Crystal & Symmetry & System & Theory & Energy of formation [eV per atom] \\
\hline
monoclinic ordered In$_{0.5}$Ga$_{0.5}$Se & Pm & nanosheet, 1L & PET-OMat-S+D3(BJ) (machine-learned potential) & -0.44 \\
antiperovskite Sr$_3$PbO & Pm$\bar{3}$m & - & PBE+D3(BJ) & -1.52 \\